wurtzite AlN (P63mc), Sc on Al's site next to interstitial N, charge 0, Cs symmetry | RPBE at r2SCAN's lattice | bond length N-N (at the defect) 1.364 Å
GaN, interstitial N paired with a substitutional Sc impurity at the Ga site, defect charge -1, C1 point symmetry | HSE06 at r2SCAN's lattice (remark: the structure may be metastable in r2SCAN) | bond length N-N (at the defect) 1.437 Å